## SrCaMo2O8 [I-4]
evGW0@r2SCAN results
calculated E_gap: 6.14 eV

## monoclinic RhBr3 [No. 12], at p = 2 GPa
LDA results
calculated E_gap: 0.96 eV

## rhombohedral MoS2
HISS+SOC results
calculated E_gap: 1.44 eV

## rhombohedral ScIn3O6 [No. 148], fixed Y3ScO6 cell
r2SCAN results
calculated E_gap: 1.93 eV

## triclinic Ga6N2P2BiSb [No. 1]
HSE06 results
calculated E_gap: 0.00 eV

## tetragonal CuPd2Fe [No. 123], uniaxial strain ε = -0.75% along [001]
HISS results
remark: doubtful: it relaxed to a cell whose proportions differ from the given one's by over 8%
calculated E_gap: 0.00 eV

## perovskite InBiO3 [No. 33]
HSE06 results
calculated E_gap: 4.18 eV

## monoclinic RaS2 [No. 15]
PBEsol results
calculated E_gap: 1.57 eV

## trigonal ZnSr2BaSi2O8 [No. 164], (11-20) plane strained biaxially by -0.75%
DD-r2SCANH results
calculated E_gap: 8.11 eV

## trigonal MoZrC [No. 157]
HSE06 results
calculated E_gap: 0.00 eV

## cubic Ru3Si [No. 225]
PBEsol results
calculated E_gap: 0.00 eV

## tetragonal BeO [No. 87]
HSE06 results
calculated E_gap: 8.35 eV
observed: BeO (wurtzite, P63mc): band gap 10.63 eV (77 K, direct)

## orthorhombic TaInO4 [No. 65], (001) plane strained biaxially by +4.5%
PBEsol results
calculated E_gap: 2.17 eV

## tetragonal RuYSi [No. 129], fixed YFeSi cell
HSE06 results
calculated E_gap: 0.00 eV

## triclinic SnCsS3 [No. 2]
PBEsol results
calculated E_gap: 1.70 eV
observed: band gap 2.44 eV (triclinic)

## hexagonal AlRhCa [No. 189]
HSE06 results
calculated E_gap: 0.00 eV